First-principles data

gas-phase dissociative ionization e⁻ + SnCl3(NMe2) → SnCl3⁺ + NMe2 + 2 e⁻ / PBE0-D3(BJ)//ωB97X-D3(BJ) (remark: not checked against measurements) / 0 K thermochemical limit for the reaction: 11.02 eV
gas-phase ion-pair formation e⁻ + CF2=CH → CF2⁺ + CH⁻ + e⁻, parent molecule: 2,2-difluorovinyl radical / CCSD(T)//ωB97X-D3(BJ) (remark: not checked against measurements) / 0 K thermochemical limit for the reaction: 15.00 eV
gas-phase ion-pair dissociation e⁻ + GeOBr2 → GeOBr⁺ (rearranged) + Br⁻ + e⁻ / ωB97M-V//ωB97X-D3(BJ) (remark: not checked against measurements) / 0 K thermochemical limit for the reaction: 8.09 eV
H atom elimination from SiH3(CF3) upon gas-phase electron capture to leave the SiH2(CF3)⁻ anion / ωB97M-V//ωB97X-D3(BJ) (remark: not checked against measurements) / 0 K thermochemical limit for the reaction: 1.68 eV
gas-phase ion-pair formation e⁻ + Me2CO → CH3CO⁺ + CH3⁻ + e⁻, parent molecule: acetone / CCSD(T)//ωB97X-D3(BJ) (remark: not checked against measurements) / 0 K thermochemical limit for the reaction: 10.44 eV
the gas-phase dissociative ionization e⁻ + BMe2(NCO) → BMe(NCO)⁺ + CH3 + 2 e⁻ / r²SCAN-D4//ωB97X-D3(BJ) (remark: not checked against measurements) / 0 K thermochemical limit for the reaction: 10.40 eV
the gas-phase dissociative electron attachment e⁻ + ScF3 → ScF2⁻ + F / PBE0-D3(BJ)//ωB97X-D3(BJ) (remark: not checked against measurements) / 0 K thermochemical limit for the reaction: 5.61 eV
gas-phase dissociative electron attachment e⁻ + RhCp(CNMe) → Rh(CNMe) + Cp⁻, CNMe: methyl isocyanide / B2GP-PLYP-D3(BJ)//ωB97X-D3(BJ) (remark: not checked against measurements; a ground state's spin is unsure) / 0 K thermochemical limit for the reaction: 1.11 eV
the gas-phase ion-pair formation e⁻ + FNO → NF⁺ + O⁻ + e⁻ / r²SCAN-D4//ωB97X-D3(BJ) (remark: not checked against measurements) / 0 K thermochemical limit for the reaction: 16.71 eV
Br-atom loss on electron ionization of gaseous CrO2Br (products: CrO2⁺ + Br + 2 e⁻) / CCSD(T)//ωB97X-D3(BJ) (remark: not checked against measurements; some of this molecule's thresholds have a large triples correction; spin-contaminated) / 0 K thermochemical limit for the reaction: 12.45 eV
dissociative electron capture by gaseous SiBrI2 to give SiBrI + I⁻ / CCSD(T)//ωB97X-D3(BJ) (remark: not checked against measurements) / 0 K thermochemical limit for the reaction: -1.53 eV
dissociative electron capture by gaseous RuO2F2 to give RuO2F + F⁻ / B2GP-PLYP-D3(BJ)//ωB97X-D3(BJ) (remark: not checked against measurements) / 0 K thermochemical limit for the reaction: -0.19 eV